{"formula": "ZrRuAuZn", "sg": "Pmmm", "xc": "r2SCAN+rVV10", "density of states within about 0.2 eV of the Fermi level [states/eV per atom]": 0.482, "mean Fermi velocity [10⁵ m/s]": 4.654}